First-principles data

formula	case	method	remark	result
*CH3CH(CH3)OH → *CH3CH(CH2)OH + *H over Pt(111)	-	optB88-vdW//rev-vdW-DF2	the same calculation in rev-vdW-DF2 missed its lab check	activation barrier from the adsorbed reactant 0.92 eV; energy of the transition state relative to the gas-phase reactant 0.11 eV
reaction Ir(CH2CHCHCH2)(Cp)* → Ir(Cp)* + CH2CHCHCH2* on Ir(111) precovered with 5.6 NH per nm²	1.61 nm² surface supercell	optB88-vdW//rev-vdW-DF2	the same calculation in rev-vdW-DF2 missed its lab check on clean surfaces' barriers; the layer rearranges into a lower form than its reference; the layer has a lower arrangement that the search missed; counts from the reactant's rearranged layer; the top may be too high, as its layer is in a higher form than the reactant's; the search may have missed a lower arrangement of the layer; DFT didn't follow the whole path	activation barrier from the adsorbed reactant 2.27 eV
reaction Mo(N(CH3)2)4* → Mo(N(CH3)2)3* + N(CH3)2* on Mo(110) precovered with 14.3 Zn per nm²	1.75 nm² surface supercell	RPBE//rev-vdW-DF2	DFT didn't follow the whole path	activation barrier from the adsorbed reactant 2.70 eV; energy of the transition state relative to the gas-phase reactant 2.58 eV
reaction SiH3Cl* → SiH2Cl* + H* on Si-terminated NiSi2(111) precovered with 5.2 CH2CHCH2 per nm²	1.15 nm² surface supercell	rev-vdW-DF2	this method missed its lab check on clean surfaces' barriers; the surface itself rearranges; the layer has a lower arrangement that the search missed; the layer rearranges into a higher form than its reference, and a lower one may exist; the search may have missed a lower arrangement of the layer	activation barrier from the adsorbed reactant 1.40 eV; reverse activation barrier from the separately adsorbed products 2.08 eV
the reaction Al(C2H5)3* → Al(C2H5)2* + C2H5* on Al-terminated Al3Ta(110) precovered with 17.2 Al per nm²	1.4 nm² cell	r2SCAN+rVV10//rev-vdW-DF2	the same calculation in rev-vdW-DF2 missed its lab check on clean surfaces' barriers; the surface itself rearranges	activation barrier from the adsorbed reactant 0.33 eV; energy of the transition state relative to the gas-phase reactant -0.61 eV
reaction HfCp(NH)* → Hf(Cp)* + NH* on Hf/N-terminated HfN(100)	-	RPBE//rev-vdW-DF2	-	activation barrier from the adsorbed reactant 2.12 eV
the reaction Ru(EtCp)(dmpd)* → Ru(cyclo[C(CH2CH3)CCHCHCH])(dmpd)* + H* on Ru(10-15) precovered with 1.2 (EtCp) per nm²	1.69 nm² cell, dmpd: 2,4-dimethylpentadienyl	optB88-vdW//rev-vdW-DF2	the same calculation in rev-vdW-DF2 missed its lab check on clean surfaces' barriers	activation barrier from the adsorbed reactant 1.21 eV; energy of the transition state relative to the gas-phase reactant -2.65 eV
reaction HfCpCl3* → Hf(cyclo[CCHCHCHCH])Cl3* + H* on Si-terminated HfSi(210) (axes b < c < a)	-	r2SCAN+rVV10//rev-vdW-DF2	the same calculation in rev-vdW-DF2 missed its lab check; the barrier may be too low, as DFT didn't follow the whole path	activation barrier from the adsorbed reactant 0.91 eV; energy of the transition state relative to the gas-phase reactant -1.57 eV